First-principles data

## a free-standing (100) film of 6 cation layers cut from β (C2/m) Ga2O3, indexed on a 12.2 × 3.0 × 5.8 Å cell, 2×1 cell, with 1 × (3 O replaced by 2 N) on each face per 35 Å² cell
r2SCAN+rVV10 results
remark: not checked against measurements
surface energy γ (mean of both faces, relative to the crystal and free NH3 and H2O at 0 K): 3.0 J m-2
energy relative to the bulk β (C2/m) phase and free NH3 and H2O at 0 K: 558.5 meV per cation
formation energy from the clean slab per 2 N substituted for 3 O (NH3 consumed, H2O released, negative if exothermic): 4.741 eV
vacuum-level difference ΔE_vac between the two sides (absolute value): 0.00 eV
ionization energy shift with respect to the bare film (referenced to the bulk band edge, average of both faces): 0.75 eV

## In-Ga-O in the amorphous phase (In:Ga at. ratio 1:1), O atom (neighbours In at 2.09 Å (which has 6 O), In at 2.11 Å (6 O), In at 2.24 Å (5 O), In at 2.26 Å (6 O); 3.19 Å from the defect) at an O vacancy (charge +2; the missing O was bonded to 1 In and 2 Ga; nearest metals Ga at 1.9 Å, In at 2.5 Å, Ga at 2.7 Å, In at 3.4 Å and Ga at 3.5 Å)
r2SCAN with half a core hole results
remark: such values missed their lab check; a learned potential made the glass; includes a lasting rearrangement of the glass
O K-edge absorption onset shift relative to the same atom without the defect: 0.22 eV
centre-of-gravity shift of the O K-edge absorption spectrum with respect to the same atom in the defect-free cell: 0.27 eV